First-principles data

formula & system & functional & remark & result \\
\hline
gas-phase ligand-exchange reaction SnCl2 + Si2H6 → SnHCl + SiH3SiH2Cl & - & PW6B95-D3(BJ)//ωB97X-D3(BJ) & not checked against measurements & ΔH_r(T = 298 K) 67.1 kJ mol⁻¹ \\
the gas-phase silylation TiF4 + SiH4 → Ti(SiH3)F3 + HF & - & PW6B95-D3(BJ)//ωB97X-D3(BJ) & not checked against measurements & ΔH_r(T = 298 K) 187.8 kJ mol⁻¹ \\
gas-phase reaction AlMe3 + H2O → AlMe2(OH) + CH4 & - & ωB97M-V//PBE0-D3(BJ) & not checked against measurements & 298 K reaction enthalpy -143.8 kJ mol⁻¹; reaction Gibbs energy, Δ_rG, at T = 298 K and p = 1 bar -142 kJ mol⁻¹; reaction Gibbs energy, Δ_rG, at T = 500 K and p = 1 bar -141 kJ mol⁻¹; reaction Gibbs energy, Δ_rG, at T = 700 K and p = 1 bar -140 kJ mol⁻¹ \\
gas-phase reaction Ga(OMe)3 + H2O → Ga(OH)(OMe)2 + MeOH & - & ωB97M(2)//PBE0-D3(BJ) & not checked against measurements & 298 K reaction enthalpy -2.5 kJ mol⁻¹ \\
the gas-phase reaction cyclo[CH(CH2CH3)CH2CH2CH2CH2CH2] → cyclo[CH(CH2CH3)CH2CH2CH2CHCH] + H2 & - & RPBE//PBE0-D3(BJ) & not checked against measurements & ΔH_r(T = 298 K) 98.4 kJ mol⁻¹ \\
gas-phase reaction SbH2(OEt) → SbH3 + MeCHO & - & r2SCAN-D4//PBE0-D3(BJ) & not checked against measurements & 298 K reaction enthalpy 66.1 kJ mol⁻¹ \\
gas-phase reaction SeH(NiPr2) → SeH(NHiPr) + propene & - & PBE0-D3(BJ) & not checked against measurements & 298 K reaction enthalpy 76.1 kJ mol⁻¹; entropy of reaction at 298 K and 1 bar 190 J/(mol K) \\
gas-phase reaction P(NEtMe)3 → P(NHMe)(NEtMe)2 + C2H4 & - & r2SCAN-D4//PBE0-D3(BJ) & not checked against measurements & 298 K reaction enthalpy 80.2 kJ mol⁻¹ \\
gas-phase oxidative addition NbCp(CO)3 + SiH4 → NbH(SiH3)Cp(CO)3 & - & PW6B95-D3(BJ)//ωB97X-D3(BJ) & the same calculation in ωB97M-V missed its lab check on transition metals' reaction enthalpies & ΔH_r(T = 298 K) -104.1 kJ mol⁻¹ \\
protonolysis reaction Al(CH3)3 + (CH3)3CNH2 → Al((CH3)3CNH)(CH3)2 + CH4 in the gas phase & - & PBE0-D3(BJ)//ωB97X-D3(BJ) & - & ΔH_r(T = 298 K) -94.7 kJ mol⁻¹ \\
gas-phase abstraction Rh(C2H4)2(acac) + H → Rh(CH3C(O)CHC(CH2)O)(C2H4)2 + H2 & acac: acetylacetonate & PW6B95-D3(BJ)//ωB97X-D3(BJ) & the same calculation in ωB97M-V missed its lab check on transition metals' reaction enthalpies & ΔH_r(T = 298 K) -43.4 kJ mol⁻¹ \\
gas-phase reaction RuF3 + NH3 → RuF2(NH2) + HF & - & r2SCAN-D4//PBE0-D3(BJ) & not checked against measurements; a ground state's spin is unsure & 298 K reaction enthalpy -11.1 kJ mol⁻¹ \\
gas-phase reaction CH3NCHC(CH2)OH → CH3NCHCCH + H2O & - & r2SCAN+rVV10//PBE0-D3(BJ) & not checked against measurements & ΔH_r(T = 298 K) 177.2 kJ mol⁻¹ \\
gas-phase reaction Ti(OMe)3(OEt) → Ti(OH)(OMe)3 + C2H4 & - & r2SCAN-D4//PBE0-D3(BJ) & not checked against measurements & 298 K reaction enthalpy 72.1 kJ mol⁻¹ \\
gas-phase reaction Hf(N(CH3)2)3Cp + Si(NH2)4 → Hf(NHSi(NH2)3)(N(CH3)2)3 + CpH & second reactant: a molecular model of an amino group; surface modeled: silicon nitride & PBE0-D3(BJ)//ωB97X-D3(BJ) & not checked against measurements; the new group bends back onto the metal, which a surface may not allow & ΔH_r(T = 298 K) 36.1 kJ mol⁻¹ \\
gas-phase reaction Al(OEt)3 → AlH(OEt)2 + MeCHO & - & ωB97M-V//PBE0-D3(BJ) & not checked against measurements & 298 K reaction enthalpy 184.6 kJ mol⁻¹; reaction Gibbs energy, Δ_rG, at T = 298 K and p = 1 bar 131 kJ mol⁻¹; reaction Gibbs energy, Δ_rG, at T = 500 K and p = 1 bar 92 kJ mol⁻¹; reaction Gibbs energy, Δ_rG, at T = 700 K and p = 1 bar 52 kJ mol⁻¹ \\
formation of NbF4 and SiCl3F from NbF5 and SiCl3 via gas-phase abstraction & - & CCSD(T)//ωB97X-D3(BJ) & the same calculation in ωB97M-V missed its lab check on transition metals' reaction enthalpies & ΔH_r(T = 298 K) -133.1 kJ mol⁻¹ \\
the gas-phase reaction Al(CH3)3 + Si(OH)2(OSiH3)2 → Al(OSi(OH)(OSiH3)2)(CH3)2 + CH4 & second reactant: a molecular model of a geminal silanol; surface modeled: silica & r2SCAN-D4//ωB97X-D3(BJ) & not checked against measurements; the new group bends back onto the metal, which a surface may not allow & ΔH_r(T = 298 K) -184.7 kJ mol⁻¹ \\
the gas-phase reaction PH2(OiPr) → PH3 + Me2CO & - & CCSD(T)//PBE0-D3(BJ) & not checked against measurements & 298 K reaction enthalpy 43.9 kJ mol⁻¹ \\
gas-phase reaction SnI4 + H2S → SnI3(SH) + HI & - & ωB97M-V//PBE0-D3(BJ) & not checked against measurements & 298 K reaction enthalpy 45.3 kJ mol⁻¹; reaction Gibbs energy, Δ_rG, at T = 298 K and p = 1 bar 38 kJ mol⁻¹; reaction Gibbs energy, Δ_rG, at T = 500 K and p = 1 bar 33 kJ mol⁻¹; reaction Gibbs energy, Δ_rG, at T = 700 K and p = 1 bar 27 kJ mol⁻¹ \\
gas-phase reaction BMe3 + H2S → BMe2(SH) + CH4 & - & PBE0-D3(BJ) & not checked against measurements & 298 K reaction enthalpy -85.4 kJ mol⁻¹; entropy of reaction at 298 K and 1 bar -16 J/(mol K) \\
the gas-phase abstraction HfCl4 + H → HfCl3 + HCl & - & PW6B95-D3(BJ)//ωB97X-D3(BJ) & the same calculation in ωB97M-V missed its lab check on transition metals' reaction enthalpies; strong spin-orbit coupling is left out & ΔH_r(T = 298 K) 70.0 kJ mol⁻¹ \\
the gas-phase ligand exchange WO2Cl2 + Si2H6 → WH(O)2Cl + SiH3SiH2Cl & - & PBE0-D3(BJ)//ωB97X-D3(BJ) & not checked against measurements & ΔH_r(T = 298 K) 45.0 kJ mol⁻¹ \\
gas-phase reaction Si(CH3)3(OCH3) + cyclo[CH2SiH2CH2SiH2] → Si(CH3)3(CH2SiH2CH2SiH2OCH3) & second reactant: a molecular model of a carbosilane ring of two Si; surface modeled: a low-k organosilicate & ωB97M-V//ωB97X-D3(BJ) & not checked against measurements & ΔH_r(T = 298 K) -86.0 kJ mol⁻¹; ΔG_rxn (100 °C, 1 bar) -24.3 kJ mol⁻¹; ΔG_rxn (200 °C, 1 bar) -6.6 kJ mol⁻¹; ΔG_rxn (300 °C, 1 bar) 11.2 kJ mol⁻¹; ΔG_rxn (400 °C, 1 bar) 29.0 kJ mol⁻¹ \\
gas-phase reaction Te(OiPr)2 → TeH(OiPr) + Me2CO & - & ωB97M-V//PBE0-D3(BJ) & not checked against measurements & 298 K reaction enthalpy 35.6 kJ mol⁻¹; reaction Gibbs energy, Δ_rG, at T = 298 K and p = 1 bar -24 kJ mol⁻¹; reaction Gibbs energy, Δ_rG, at T = 500 K and p = 1 bar -65 kJ mol⁻¹; reaction Gibbs energy, Δ_rG, at T = 700 K and p = 1 bar -106 kJ mol⁻¹ \\
the gas-phase protolysis ScCl3 + HN(CH3)2 → Sc(N(CH3)2)Cl2 + HCl & - & PW6B95-D3(BJ)//ωB97X-D3(BJ) & the same calculation in ωB97M-V missed its lab check on transition metals' reaction enthalpies & ΔH_r(T = 298 K) 79.4 kJ mol⁻¹ \\
gas-phase reaction Al(CH3CH2CH2CH2)(CH3)2 → Al(C2H5)(CH3)2 + C2H4 & - & ωB97M-V//PBE0-D3(BJ) & not checked against measurements & ΔH_r(T = 298 K) 106.3 kJ mol⁻¹ \\
gas-phase reaction AlI → Al + I & - & PBE0-D3(BJ) & not checked against measurements & ΔH_r(T = 298 K) 353.6 kJ mol⁻¹; entropy of reaction at 298 K and 1 bar 97 J/(mol K) \\
gas-phase reaction SiI3N(C(CH3)(NCH3))(CH3) → SiIN(C(CH3)(NCH3))(CH3) + I2 & - & ωB97M-V//PBE0-D3(BJ) & not checked against measurements & ΔH_r(T = 298 K) 238.9 kJ mol⁻¹ \\
gas-phase reaction Zr(NMe2)4 + NH3 → Zr(NH2)(NMe2)3 + HNMe2 & - & r2SCAN-D4//PBE0-D3(BJ) & not checked against measurements & 298 K reaction enthalpy 8.5 kJ mol⁻¹ \\
the gas-phase ligand exchange SiCl4 + SiH2Cl2 → SiHCl3 + SiHCl3 & - & PBE0-D3(BJ)//ωB97X-D3(BJ) & not checked against measurements & ΔH_r(T = 298 K) -7.1 kJ mol⁻¹ \\
the gas-phase protolysis Al(CH3)2Cl + CH3OH → Al(CH3O)(CH3)2 + HCl & - & ωB97M-V//ωB97X-D3(BJ) & - & ΔH_r(T = 298 K) 28.1 kJ mol⁻¹; ΔG_rxn (100 °C, 1 bar) 34.2 kJ mol⁻¹; ΔG_rxn (200 °C, 1 bar) 36.0 kJ mol⁻¹; ΔG_rxn (300 °C, 1 bar) 37.8 kJ mol⁻¹; ΔG_rxn (400 °C, 1 bar) 39.5 kJ mol⁻¹ \\